Computed values

Crystal; Space group; Case; Functional; Lowest q = 0 optical phonon frequency ν_opt (minus sign if imaginary) [cm^-1]
BeZn2Se3; P3m1; at 1 GPa; HSE06; 51.65